| formula | symmetry | functional | remark | result |
|---|---|---|---|---|
| K4IBrCl2F4 | Amm2 | DFT (PBEsol) | - | hole effective mass m_h* harmonically averaged over directions 1.518 m_e; isotropic shear modulus μ (Hill approximation) 4.30 GPa; polycrystalline Young's modulus (Hill) 12.06 GPa; highest Γ-point phonon frequency of the simulation cell 355.1 cm⁻¹; formation energy referenced to the I4mm phases of K₂BrClF₂ and K₂IClF₂ -0.647 meV atom⁻¹; Poisson's ratio (Hill) 0.402 |
| TiSi₄C₅ | I-4m2 | mBEEF | doubtful | hole effective mass m_h* harmonically averaged over directions 0.608 m_e |
| Li2CaMgBrCl5 | P1 | DFT (PBEsol) | doubtful | hole effective mass m_h* harmonically averaged over directions 1.818 m_e |
| Po₃Se₂S₄ | P1 | SCAN+rVV10 | - | hole effective mass m_h* harmonically averaged over directions 0.225 m_e |
| AlCaSiN₃ | P2₁ | vdW-DF-cx | - | hole effective mass m_h* harmonically averaged over directions 1.711 m_e |
| ordered Fr₂KI₀.₅Br₂.₅ | Cm | r2SCAN+D3(BJ) | doubtful | hole effective mass m_h* harmonically averaged over directions 2.653 m_e |
| VZnAgS₄ | I-4 | DFT (PBEsol) | doubtful: the gap is so narrow that the bands may be inverted | hole effective mass m_h* harmonically averaged over directions 0.881 m_e |
| SnB₂TiO₆ | R-3 | DFT (PBEsol) | - | hole effective mass m_h* harmonically averaged over directions 1.039 m_e; isotropic shear modulus μ (Hill approximation) 52.53 GPa; polycrystalline Young's modulus (Hill) 137.4 GPa; second-order elastic constant C11 275.1 GPa; second-order elastic constant C12 85.07 GPa |
| CdB₂GeO₆ | R-3 | LDA+U | doubtful | hole effective mass m_h* harmonically averaged over directions 1.650 m_e |
| TlSb₂O₄Br | P4/mmm | DFT (r2SCAN) | - | hole effective mass m_h* harmonically averaged over directions 0.803 m_e; median photon energy of the optical transitions 5.750 eV |
| NaBSiS₄ | I-4 | DFT (PBEsol) | - | hole effective mass m_h* harmonically averaged over directions 0.700 m_e; isotropic shear modulus μ (Hill approximation) 20.11 GPa; polycrystalline Young's modulus (Hill) 52.28 GPa; second-order elastic constant C11 83.18 GPa; second-order elastic constant C12 23.40 GPa |
| TlKH₂I₄ | I422 | DFT (r2SCAN) | doubtful | hole effective mass m_h* harmonically averaged over directions 0.977 m_e |
| ordered AlAs₀.₅Sb₀.₅ | P3m1 | mBJ | - | hole effective mass m_h* harmonically averaged over directions 0.292 m_e |
| CuCs₅O₂Te | P4/mmm | r2SCAN+D3(BJ)-ATM | doubtful | hole effective mass m_h* harmonically averaged over directions 2.414 m_e |
| ordered Cd₀.₄Zn₀.₆S₀.₆Se₀.₄ | R3m | DFT (r2SCAN) | - | hole effective mass m_h* harmonically averaged over directions 0.401 m_e |
| CuAu₂FrSe₂ | C2/m | r2SCAN+D3(BJ) | - | hole effective mass m_h* harmonically averaged over directions 0.503 m_e |